r2SCAN ΔSCF on r2SCAN+rVV10 geometries run on Si(100)-(2×1), with one Cl on each dimer atom, C atom (in C2HF3O2; bonded to 2 O and C, and to Si of the surface) of reacted CF3COOH (inserted into a surface Si-Si bond), coverage 0.85 per nm² (remark: other products may be lower) finished: E_B(C 1s) (adsorbate-free surface E_vac = 0, calibrated to one experimental line) = 293.08 eV
PBEsol ΔSCF on r2SCAN+rVV10 geometries run on Ru(0001)-(2×2) with 0.25 ML of O in hcp sites, C atom (bonded to O and Ru, and to 3 Ru of the surface; one of 3 alike) of intact adsorbed tricarbonyl(1,3-cyclohexadiene)ruthenium, adsorbate coverage of 0.99 per nm² (remark: its lab check passed, but had no case like this) finished: C 1s binding energy (referenced to the Fermi level, calibrated to one measured line) = 285.67 eV
PBEsol ΔSCF on r2SCAN+rVV10 geometries run on gaseous tetrakis(diethylamido)titanium (Ti(NEt2)4), C atom (bonded to 3 H and C; one of 8 alike), isolated molecule finished: C 1s core-electron binding energy (CEBE) relative to vacuum after calibration to a single measured line = 289.97 eV, ΔE_B(C 1s) relative to C bound to 4 H in CH4(g) = -0.87 eV
PBEsol ΔSCF on r2SCAN+rVV10 geometries run on hydroxylated α-Al2O3(0001) termination with 15.3 μ-OH/nm², C atom (bonded to 3 H and C; one of 4 alike) of intact adsorbed Hf(OEt)4, adsorbate coverage of 0.73 per nm² (remark: its lab check passed, but had no case like this) finished: E_B(C 1s) (adsorbate-free surface E_vac = 0, calibrated to one experimental line) = 289.53 eV
r2SCAN ΔSCF on r2SCAN+rVV10 geometries run on bare C54-TiSi2(001), C atom (bonded to 3 H and Si; one of 4 alike) of intact adsorbed SiMe3(NHSiMe3), coverage 0.64 per nm² (remark: its lab check passed, but had no case like this; the thin slab distorts; the surface is metastable, as it has a lower form; a bond of the surface opens; the hole is probably overscreened in this small cell) finished: C 1s binding energy (referenced to the Fermi level, calibrated to one measured line) = 284.97 eV
HSE06 ΔSCF on r2SCAN+rVV10 geometries run on hydroxylated m-HfO2(-111) slab with 2.3 singly coordinated and 2.3 bridge-bonded OH groups per nm² of surface, C atom (in C4H12NSi; bonded to 3 H and Si; one of 2 alike) of the adsorbed product of the step O-H* + SiMe2(NMe2)2 → O-SiMe2(NMe2)* + HNMe2, adsorbate coverage of 0.76 per nm² (remark: its lab check passed, but had no case like this; the product may have lower forms) finished: E_B(C 1s) (adsorbate-free surface E_vac = 0, calibrated to one experimental line) = 289.38 eV
RPBE ΔSCF on r2SCAN+rVV10 geometries run on Ir(111), with a quarter layer of O in fcc hollows (2×2), C atom (in CO; bonded to O, and to Ir of the surface) of reacted COS (split into CO (on Ir) and S (on Ir)), coverage 0.98 per nm² (remark: its lab check passed, but had no case like this; other products may be lower) finished: C 1s binding energy (referenced to the Fermi level, calibrated to one measured line) = 285.92 eV
PBEsol ΔSCF on r2SCAN+rVV10 geometries run on α-cristobalite SiO2(101) with 4.9 single silanols per nm², C atom (in C10H25HfN2O; bonded to O and 3 C) of the adsorbed product of the step O-Hf(NEtMe)3* + tBuOH → O-Hf(NEtMe)2(OtBu)* + HNEtMe (earlier: Hf(NEtMe)4 binds at O-H and loses NEtMe as HNEtMe), coverage 0.61 per nm² (remark: its lab check passed, but had no case like this; the product may have lower forms) finished: E_B(C 1s) (adsorbate-free surface E_vac = 0, calibrated to one experimental line) = 291.83 eV
r2SCAN ΔSCF on r2SCAN+rVV10 geometries run on Cu(111) (clean surface), C atom (in C5O5W; bonded to O and W, and to Cu of the surface; one of 2 alike) of reacted W(CO)6 (split into C5O5W (on Cu) and CO (on Cu)), adsorbate coverage of 1.14 per nm² (remark: its lab check passed, but had no case like this; other products may be lower) finished: C 1s binding energy (referenced to the Fermi level, calibrated to one measured line) = 285.99 eV
RPBE ΔSCF on r2SCAN+rVV10 geometries run on bare (010) surface of NiSi (space group Pnma, b < a and b < c), C atom (bonded to H, 2 C and Ni; one of 8 alike) of intact adsorbed NiCp2, adsorbate coverage of 0.89 per nm² (remark: its lab check passed, but had no case like this; the thin slab distorts; the surface is metastable, as it has a lower form; partly dissociated, with a bond stretched by over 18%; the hole is probably overscreened in this small cell; a charge-transfer final state, so the main line may lie higher) finished: C 1s binding energy (referenced to the Fermi level, calibrated to one measured line) = 284.65 eV
r2SCAN ΔSCF on r2SCAN+rVV10 geometries run on bare TiN(100), C atom (in C5H9O2; bonded to 2 O and C) of reacted tBuCOOH (split into C5H9O2 (on Ti) and H (on Ti)), coverage 0.86 per nm² (remark: its lab check passed, but had no case like this; other products may be lower) finished: C 1s binding energy (referenced to the Fermi level, calibrated to one measured line) = 287.47 eV
RPBE ΔSCF on r2SCAN+rVV10 geometries run on 0.5 ML O(3-fold hollow)/Mo(110)-(2×1), C atom (in C3H7Cl2Si; bonded to 2 H and 2 C) of reacted Si(nPr)Cl3 (split into C3H7Cl2Si (on O) and Cl (on Mo)), adsorbate coverage of 0.89 per nm² (remark: its lab check passed, but had no case like this; other products may be lower) finished: C 1s binding energy (referenced to the Fermi level, calibrated to one measured line) = 284.68 eV